compound  space group  functional  mean interband ε2 from 800 to 2500 nm
NbMn2Pt  P4/mmm  DFT (r2SCAN)  29
AlIr5Zr2B2  #127  DFT (r2SCAN)  18
ZnPd3B  #9  DFT (r2SCAN)  32
Al2RhMgBa  #123  DFT (r2SCAN)  10